Computed values

Within RPBE, Cl substituting for Co at the Σ9 (221)[1-10] symmetric tilt grain boundary of fluorite CoSi2 (0.79 solute atoms per nm²) (remark: not checked against measurements; the solute's site lies off the boundary plane) is found to have an E_seg at the most stable site vs. the same site type in bulk CoSi2 (negative if bound) of -0.06 eV.